formula & symmetry & system & method & result \\
\hline
Au2Sn(101) surface & I4/mmm & d_slab = 10.2 Å & r²SCAN & avg. NN distance rNN 2.782 angstrom; film thickness measured between the outermost atomic centers 8.653 angstrom; smallest interatomic separation 2.729 angstrom \\
Sc6ZnAl5(010) surface & Cmmm & d_slab = 21.2 Å & r²SCAN & avg. NN distance rNN 2.899 angstrom; film thickness measured between the outermost atomic centers 19.31 angstrom; smallest interatomic separation 2.868 angstrom \\
FrLuS2(11-20) surface & P6_3/mmc & d_slab = 4.0 Å & HSE06 & avg. NN distance rNN 2.816 angstrom; film thickness measured between the outermost atomic centers 3.038 angstrom; smallest interatomic separation 2.559 angstrom \\
Hf2O & - & (001)-oriented slab, roughly 8 Å in thickness, outermost Hf sites occupied by Ti & PBEsol & avg. NN distance rNN 2.129 angstrom; thickness between the outermost atoms 5.891 angstrom; distance from a substituted site to the nearest host atom in the film 2.061 angstrom \\
CaMnF6(010) surface & C2/m & d_slab = 5.7 Å & HSE06 & avg. NN distance rNN 1.839 angstrom; film thickness measured between the outermost atomic centers 5.760 angstrom; smallest interatomic separation 1.717 angstrom \\
Co3Pd & - & (0001)-oriented slab, roughly 8 Å in thickness, outermost Pd sites occupied by Cu & PBEsol & avg. NN distance rNN 2.413 angstrom; thickness between the outermost atoms 6.060 angstrom; distance from a substituted site to the nearest host atom in the film 2.500 angstrom \\
La2Au4Ag3 & - & (001)-oriented slab, ~7 Å thick, indexed on the ordered crystal's axes, outermost Au replaced by Pt & PBEsol & avg. NN distance rNN 2.829 angstrom; thickness between the outermost atoms 4.802 angstrom; distance from a substituted site to the nearest host atom in the film 2.754 angstrom \\
Ta5Mo2(0001) surface & R-3m & d_slab = 13.0 Å & r²SCAN & avg. NN distance rNN 2.682 angstrom; film thickness measured between the outermost atomic centers 11.64 angstrom; smallest interatomic separation 2.605 angstrom \\
Sc6PtCu5(010) surface & Cmmm & d_slab = 20.5 Å & r²SCAN & avg. NN distance rNN 2.733 angstrom; film thickness measured between the outermost atomic centers 18.47 angstrom; smallest interatomic separation 2.636 angstrom \\
HfCoAl2 & - & (001)-oriented slab, ~13 Å thick, indexed on the ordered crystal's axes, outermost Al replaced by In & PBEsol & avg. NN distance rNN 2.496 angstrom; thickness between the outermost atoms 12.89 angstrom; distance from a substituted site to the nearest host atom in the film 2.622 angstrom \\
Cu2GeS2Se(010) surface & Imm2 & d_slab = 22.4 Å & r²SCAN & avg. NN distance rNN 2.260 angstrom; film thickness measured between the outermost atomic centers 20.78 angstrom; smallest interatomic separation 2.199 angstrom \\
Pd4Au5 & - & (001)-oriented slab, t_film ≈ 12 Å, surface ∥ parent {100}_cubic, outermost Au → Ag & PBEsol & avg. NN distance rNN 2.779 angstrom; thickness between the outermost atoms 10.05 angstrom; distance from a substituted site to the nearest host atom in the film 2.855 angstrom \\